Computed values

- AlF5Rb2 (No. 123): r²SCAN incompressibility 30 GPa
- Hf4NbC5 (R-3m): r²SCAN incompressibility 259 GPa